First-principles data

At the r2SCAN level, BaCaZn2Sn2 (space group C2/m) (remark: doubtful: it relaxed to a cell whose proportions differ from the given one's by over 8%) shows a volume per atom of 28 A^3/atom.

At the SevenNet-l3i5 (machine-learned potential) level, Co2 Fe3 Ni3 (space group P4mm) shows a Voigt–Reuss–Hill shear modulus of 99.23 GPa, a VRH Young's modulus of 252.3 GPa, a C11 of 321.4 GPa, a C12 of 23.79 GPa, a C13 of 189.6 GPa and a C33 of 330.4 GPa.

At the rVV10 level, an atomically thin sheet of Ga1 Hg1 I1 Te1 (space group P3m1) (1-layer-thick film) shows a cleaving energy of 0.3 J/m².

At the mBEEF level, YPdSn (space group P-62m) (remark: doubtful: it includes the strain energy of another functional's geometry) shows a formation energy per atom of -1.1 eV atom⁻¹.

According to r2SCAN+D3(BJ), the (11-20) facet of Au1 Ba2 P1 (space group R-3m) (t_film = 18.5 Å) has a computed minimum direct band gap of 0.717 eV.

At the PBEsol level, a (001) slab of Hf1 O8 Ti2 V1 (around 10 Å in thickness, indices relative to the ordered structure's axes, outermost O exchanged for Se) shows a workfunction of 5.4 eV.

At the r2SCAN+D3(BJ) level, Bi incorporated on the Ge sublattice in Ge1 Hf1 O8 Ti2 (space group Pmm2) (1-in-4 replacement) (remark: doubtful: it includes the strain energy of another functional's geometry) shows a ΔE_sub of 3.3 eV.

According to HSE06, Rb incorporated on the Cs sublattice in Cs1 H3 Li2 O3 (space group P21/m) (1-in-4 replacement) has a computed maximum gap around the Fermi energy of 5.982 eV and a computed energy separation between the highest filled and lowest empty states of 5.982 eV.

According to LDA, B incorporated on the Be sublattice in Be1 Hg1 S2 (space group P-4m2) (1-in-8 replacement) (remark: doubtful: it includes the strain energy of another functional's geometry) has a ΔE_sub of 3.1 eV.

According to PET-OMat-S+D3(BJ) (machine-learned potential), Hg incorporated on the Ag sublattice in Ag1 C1 N1 O1 (space group P21/m) (1-in-8 replacement) has a ΔE_sub of 0.6 eV.

At the PET-MAD-S 1.6 (machine-learned potential) level, Al2 As1 B1 P2 (space group P3m1) (remark: without LO-TO splitting) shows a maximum zone-center phonon frequency (no LO-TO splitting) of 690 1/cm.

According to r2SCAN+D3(BJ), the (110) facet of Ag1 Bi1 F2 S1 (space group Cmcm) (t_film = 11.0 Å) (remark: doubtful: the cells may differ in a second way, such as a distortion that only some of them made, so their differences needn't come from the stated change) has a surface energy of 0.4 J/m².

According to r2SCAN, the (100) surface of B5As3Sb2 (space group C2) (15.7 Å film) has an ionization energy of 5.5 eV.

At the HSE06 level, a neutral Y monovacancy in Au1 Y2 Zn7 (space group P-4m2) (30-atom simulation cell, with respect to the elemental phases) (remark: doubtful: it includes the strain energy of another functional's geometry) shows a ΔE_f of 3.6 eV.

At the TASK level, Ga1 O1 Sc3 (space group Cmcm) shows an electronic DOS in a window of about ±0.4 eV centered on the Fermi energy of 0.552 states/eV per atom.

At the rVV10 level, As incorporated on the Se sublattice (site 3 of 4) in Re1 Se8 Ta3 (space group Imm2) (As doping level: 12.5%) shows an electronic DOS in a window of about ±0.4 eV centered on the Fermi energy of 0.440 states/eV per atom.